We ran PET-OMat-S (machine-learned potential) on monoclinic Cu<sub>2</sub>GeS<sub>3</sub> ((010) plane strained biaxially by +1.5%) and found that its lowest zone-centre optic mode frequency (negative when imaginary) is 59.74 cm⁻¹.
We ran AM05 on CdHg3ZnS5 (R3m) and found that its average volume per atom is 24.3 Å3/atom.
When CaCu2GeSi (I4mm) is calculated with r²SCAN+D3(BJ)-ATM, the average volume per atom is 16.4 Å3/atom.
When YOs2P2 (I4/mmm) is calculated with PET-OMat-S (machine-learned potential), the c<sub>44</sub> is 83.71 GPa, the ν<sub>H</sub> is 0.250, the polycrystalline longitudinal elastic wave velocity v<sub>l</sub> is 5.247 km s⁻¹, the polycrystalline shear wave velocity is 3.028 km s⁻¹ and the Debye temperature derived from elastic moduli is 397.3 K.
We ran r²SCAN on AlGa<sub>2</sub>InN<sub>2</sub>Sb<sub>2</sub> (Pm, monoclinic) (remark: without LO-TO splitting) and found that its highest phonon wavenumber at q = 0 (without LO–TO splitting) is 804 cm⁻¹.
When Al<sub>2</sub>CTe (P-4m2, tetragonal) is calculated with PET-OMAD-S (machine-learned potential), the average volume per atom is 18.7 Å3/atom.
When ReSn₂S₂Se₄ (P3m1, #156) is calculated with GGA-PBEsol (remark: doubtful: it includes the strain energy of another functional's geometry), the formation enthalpy is -0.17 eV/atom.
When ZnPtCaSr (F-43m, cubic) is calculated with GGA-PBEsol, the lowest zone-centre optic mode frequency (negative when imaginary) is 60.22 cm⁻¹, the total EPC strength λ is 0.575 and the electron mean free path λ (300 K) is 5.348 nm.
We ran GGA-PBEsol on TaKN<sub>2</sub> (I-42d, tetragonal) (remark: without LO-TO splitting) and found that its highest phonon wavenumber at q = 0 (without LO–TO splitting) is 1023 cm⁻¹.
When LaRa<sub>2</sub>PO<sub>6</sub> (Fm-3m, cubic) is calculated with PET-MAD-S 1.6 (machine-learned potential), the modulus of rigidity (Hill average) is 67.62 GPa, the VRH-averaged elastic modulus E is 175.5 GPa, the ν<sub>H</sub> is 0.297, the polycrystalline longitudinal elastic wave velocity v<sub>l</sub> is 5.320 km s⁻¹, the polycrystalline shear wave velocity is 2.857 km s⁻¹ and the Debye temperature derived from elastic moduli is 390.5 K.
We ran r²SCAN on BSiPN<sub>4</sub> (R3, rhombohedral) ((10-10) plane strained biaxially by +4.5%) and found that its average volume per atom is 12.6 Å3/atom.
When 4H-SiC (+3% shear, axes [0001] and [1-100]) is calculated with MGGAC, the calculated direct band gap is 4.101 eV. Measurements on unstrained SiC (cubic, F-43m) find a smallest direct gap of 6.0 eV (300 K).
We ran PET-OMAD-S (machine-learned potential) on Mo<sub>2</sub>TiTaP<sub>4</sub> (Pmm2, orthorhombic) and found that its incompressibility is 192 GPa.
We ran LDA on Zn<sub>4</sub>HgSTe<sub>4</sub> (R3m, rhombohedral) (+1% strain applied along the [1-100] axis) and found that its calculated band-gap energy is 0.00 eV.
We ran Stillinger-Weber (force field) on Zn<sub>3</sub>Cd<sub>2</sub>Te<sub>5</sub> (R3m, rhombohedral) (remark: without LO-TO splitting) and found that its highest phonon wavenumber at q = 0 (without LO–TO splitting) is 271 cm⁻¹.
We ran HSE06+D3(BJ) on MoW<sub>3</sub>S<sub>3</sub>Se<sub>5</sub> (P3m1, trigonal) (at 4.5 GPa) and found that its average volume per atom is 17.1 Å3/atom.
We ran GGA-PBEsol on Zn<sub>3</sub>MgSeS<sub>2</sub>Te (Amm2, orthorhombic) and found that its average volume per atom is 22.9 Å3/atom.
We ran GGA-PBEsol on Cd2Hg2ZnS5 (R3m) and found that its c<sub>33</sub> is 106.9 GPa, its c<sub>44</sub> is 16.23 GPa, its ν<sub>H</sub> is 0.367, its polycrystalline longitudinal elastic wave velocity v<sub>l</sub> is 3.837 km s⁻¹, its polycrystalline shear wave velocity is 1.759 km s⁻¹ and its Debye temperature derived from elastic moduli is 205.1 K.
We ran PBEsol+DMFT on CuCrO2 (Cmcm) (at 6 GPa) and found that its largest persistent d-electron local moment in the paramagnet is 2.854 Bohr magnetons and its maximum instantaneous local moment of a d shell is 3.013 Bohr magnetons.
When B19 TiAu (Pmma) is calculated with GGA-PBEsol (remark: without LO-TO splitting), the highest phonon wavenumber at q = 0 (without LO–TO splitting) is 229 cm⁻¹.
We ran GGA-PBEsol on NiTi<sub>2</sub> (I4/mmm, tetragonal) and found that its bulk resistivity at room temperature is 18.6 μΩ-cm.
We ran HSE12s on Pb<sub>2</sub>SSe (C2/m, monoclinic) ((001) plane strained biaxially by -3%) and found that its average volume per atom is 26.8 Å3/atom.
We ran r²SCAN on B3 BeSe and found that its lattice parameter a is 5.162 Å, its crystallographic density D<sub>x</sub> is 4.249 g cm⁻³, its nearest-neighbor distance averaged over all atoms is 2.235 Å, its shortest Be–X distance (X in the first shell) is 2.235 Å and its maximum first-shell bond length around beryllium is 2.235 Å. In experiments on it, a = 5.14 Å (cF8) and the density is 4.315 g/cm³ (sphalerite).
When Al<sub>6</sub>Ti<sub>3</sub>Zr<sub>2</sub>Hf (C2/m, monoclinic) is calculated with LDA, the near-Fermi-level density of states (DOS, window half-width ≈ 0.4 eV) is 0.829 states/eV per atom.